Calculated properties

Formula, Space group, Theory, Isochoric specific heat at 298 K [J/(g K)]
r-boron nitride, -, r²SCAN+rVV10, 0.781
copper beryllium gallium sulfide CuBe₂GaS₄, I4̄2m, r2SCAN meta-GGA, 0.585
calcium manganese indium oxide Ca₂MnInO₅, P2₁, r²SCAN+U, 0.551
magnesium sulfide, R3m, r2SCAN meta-GGA, 0.773